First-principles data

vanadium phosphide (VP4) (space group No. 12), (001) surface, 9.8 Å thick film by r²SCAN+rVV10 => electronic DOS in a window of about ±0.2 eV centered on the Fermi energy 0.380 states/eV per atom
Bi8S9O3 (space group P1) by MACE-MPA-0 (machine-learned potential) (remark: doubtful: the cell and its end members may not have kept one structure) => E_mix (ref. Bi2O3 and Bi2S3, both P31c) 11.47 meV/atom
magnesium iron tin oxide (MgFeSn2O6) (space group No. 146), neutral Sn self-interstitial, 40-atom host supercell by PBEsol => electronic DOS in a window of about ±0.4 eV centered on the Fermi energy 0.301 states/eV per atom, spin polarization around the Fermi energy -94.54 %, net spin magnetisation per cell 16 μB, largest local magnetic moment (spin contribution) 3.456 μB
MgLaPdSi2 (space group I-4m2) by HSEsol => electronic DOS in a window of about ±0.4 eV centered on the Fermi energy 0.206 states/eV per atom
intermetallic RbBaHgBi (space group No. 216) by MACE-MPA-0+D3(BJ) (machine-learned potential) => formation enthalpy -0.60 eV atom⁻¹
CuGeAsS (space group R3m), (11-20) surface, 3.8 Å film by SevenNet-0 (machine-learned potential) => E_surf 0.31 J/m^2
Ge8S3Se4Te (space group Pm), neutral Ge vacancy (site 4 of 8), 32-atom cell, from the pure elements by LDA (remark: doubtful: it includes the strain energy of another functional's geometry) => E_form 1.05 eV
scandium indium nitride (ScIn2N3) (space group No. 71), neutral In vacancy, 30-atom host supercell by PBE0-1/3 (remark: doubtful: the moment doesn't fit the electron count, so bands are partly filled on this k-mesh) => theoretical largest Eg near the Fermi energy 1.088 eV, theoretical HOMO-LUMO gap 0.000 eV, net spin magnetisation per cell 2.75 μB, largest local magnetic moment (spin contribution) 0.451 μB
HfSn3S2Se6 (space group Pm), Te substituting for S (next to 3 Sn), 1 in 8 by r2SCAN (remark: doubtful: it includes the strain energy of another functional's geometry) => ΔE_sub 0.61 eV
intermetallic Ti2Cr (space group No. 139) by BLYP => electronic DOS in a window of about ±0.2 eV centered on the Fermi energy 1.798 states/eV per atom, Fermi-surface average of vF 2.290 10⁵ m/s
scandium silicide (Sc5Si6) (space group No. 10), Zr substitutional on Sc (site 2 of 3), substituted fraction x = 1/20 by HSE06 (remark: doubtful: it includes the strain energy of another functional's geometry) => ΔE_sub -0.26 eV
Sb6Se6TeS2 (space group Cm) by rev-vdW-DF2 => volume per atom 27.3 Å^3/atom